Calculated properties

RPBE//rev-vdW-DF2 gives AlH(N(CH₃)₂)* → AlH* + N(CH₃)₂* on the Al-terminated NiAl(100) surface (remark: this method puts whole depositions too far uphill) a ΔrE for separately adsorbed species of -0.48 eV. RPBE//rev-vdW-DF2 predicts that the surface reaction NH₂_ads → NH_ads + H_ads on single-crystal Ir(100) (remark: not checked against measurements) has a ΔrE for separately adsorbed species of 0.30 eV. rev-vdW-DF2 gives the H₂O* + O* → 2 OH* reaction on rhodium (211) predosed to 7.5 O per nm² (1.07 nm² cell) (remark: not checked against measurements) a ΔrE for separately adsorbed species of -0.72 eV. rev-vdW-DF2//r²SCAN+rVV10 gives the reaction O-H* + O-NbF4* → (O)2NbF3* + HF (later ligand exchange; following O-H* + NbF5 → O-NbF4* + HF; the grafted Nb is bonded to one O and one OH of the surface) on OH-covered a-SiO₂ with 4.1 OH nm⁻² (1.45 nm² cell) (remark: not checked against measurements; one patch of a glass that a learned potential made) a reaction energy to the separated products of 1.31 eV, a reaction energy including product desorption, at the best site found of 1.10 eV, an energy change of reaction up to the adsorbed products of 1.10 eV and a desorption energy of the gas-phase product of 0.21 eV. HSE06-D3(BJ)//r²SCAN+rVV10 predicts that the reaction O-H* + O-AlMe2* → (O)2AlMe* + CH4 (later ligand exchange; following O-H* + AlMe3 → O-AlMe2* + CH4; the grafted Al is bonded to one O and one OH of the surface) on hydroxylated α-Al2O3(0001), with 15.3 bridging OH per nm² (1.37 nm² cell) (remark: not checked against measurements) has a reaction energy including product desorption, at the best site found of -1.55 eV. r²SCAN+rVV10//rev-vdW-DF2 predicts that the elementary step MoOCl* → MoO* + Cl* on the Si-terminated (110) surface of Mo₃Si at a preadsorbed Si coverage of 14.8 nm⁻² (1.35 nm² cell) (remark: this method puts whole depositions too far uphill; an adsorbed state may be short-lived; the surface itself rearranges; the layer rearranges into a higher form than its reference, and a lower one may exist; the layer has a lower arrangement that the search missed) has a ΔrE for separately adsorbed species of 0.38 eV. optB88-vdW//rev-vdW-DF2 gives the reaction Ti(N(CH3)2)2Cl2* + H* → Ti(N(CH3)2)Cl2* + HN(CH3)2* on Si/Ti-terminated C54-TiSi2(131) (axes a < b < c) (remark: this method puts whole depositions too far uphill) a ΔrE for separately adsorbed species of -1.08 eV. rev-vdW-DF2 predicts that the reaction SiH4* → SiH3* + H* on Si-terminated IrSi(011) (axes b < a < c) precovered with 4.4 PF3 per nm² (1.57 nm² cell) (remark: not checked against measurements; an adsorbed state may be short-lived) has a ΔrE for separately adsorbed species of -0.62 eV. r²SCAN on r²SCAN+rVV10 geometries predicts that the reaction Hf-O + H2S → Hf-SH + H-O of one molecule with one Hf-O bond in amorphous HfO2 (mean over 3 typical bonds) (remark: the same calculation in r2SCAN+rVV10 missed its lab check on reaction energies; a learned potential made the glass; the search is unsure in glasses with a metal; many such bonds gave no path; at some sites the attacked bond doesn't fully break; at some sites it includes a lasting rearrangement of the glass) has a product-state energy with the free molecule plus empty glass as the zero of energy (negative = more stable) of 3.46 eV. rev-vdW-DF2 gives the reaction Ni(Me-amd)2* → Ni(CH3NC(CH3)NCH2)(Me-amd)* + H* on Ni/Si-terminated NiSi(010) (axes b < a < c) (Me-amd: N,N'-dimethylacetamidinate) (remark: this method puts whole depositions too far uphill; the surface itself rearranges) a ΔrE for separately adsorbed species of -0.35 eV. rev-vdW-DF2 gives the reaction Hf(NH2)Br2* → Hf(NH)Br2* + H* on Hf/N-terminated HfN(100) (remark: this method puts whole depositions too far uphill) a ΔrE for separately adsorbed species of -0.36 eV. optB88-vdW//rev-vdW-DF2 gives the elementary step Al(Me-amd)Cl₂* → AlCl₂* + Me-amd* on the Al/Ru-terminated RuAl (110) facet (Me-amd: N,N'-dimethylacetamidinate) (remark: this method puts whole depositions too far uphill) a ΔrE for separately adsorbed species of 0.21 eV. r²SCAN+rVV10 gives the reaction Si-H + CH3OH → Si-OCH3 + H2 of one molecule with one Si-H bond in amorphous H₁₂Si₁₀₈ (a-Si:H, 10 at.% H) (at one 1.49 Å bond picked for a low product, with the attacked Si bonded to 1 H and 3 Si, and the leaving H to 1 Si) (remark: this method missed its lab check on reaction energies; a learned potential made the glass; some cells of the glass have a lower form) an E_products − E_reactants (free molecule and empty glass as reactants, byproduct removed to the gas phase) of -0.81 eV. r²SCAN+rVV10 predicts that the reaction Si-O + CH3OH → Si-OCH3 + H-O of one molecule with one Si-O bond in amorphous-phase La₂Si₂O₇ (mean over 3 typical bonds) (remark: this method missed its lab check on reaction energies; a learned potential made the glass; the search is unsure in glasses with a metal) has a product-state energy with the free molecule plus empty glass as the zero of energy (negative = more stable) of 1.20 eV. rev-vdW-DF2 on r²SCAN+rVV10 geometries gives the reaction Si-O + HF → Si-F + H-O of one molecule with one Si-O bond in amorphous-phase Na₂Si₂O₅ (at one 1.64 Å bond picked as typical, with the attacked Si bonded to 4 O, and the leaving O to 2 Si at an angle of 130° to the bond) (remark: the same calculation in r2SCAN+rVV10 missed its lab check on reaction energies; a learned potential made the glass; other bonds change too; the search is unsure in glasses with a metal) a product-state energy with the free molecule plus empty glass as the zero of energy (negative = more stable) of 0.21 eV. RPBE//r²SCAN+rVV10 gives the etch step F2(g) → 2 F (near the surface, with no covalent bond to it), with none of the surface's bonds parted, where those two aren't free atoms, but lie 1.9 Å apart as the molecule's anion (the first reaction of F2 near the C-C dimer bond of (*C)2(*CH)CH) on H-saturated diamond(100)-(2×1) dimer rows, one H per dimer atom (1.01 nm² cell) (remark: not checked against measurements; the gas has taken charge in one state, which semilocal DFT tends to put too low) a ΔE from the separated reactants to the product of -0.18 eV.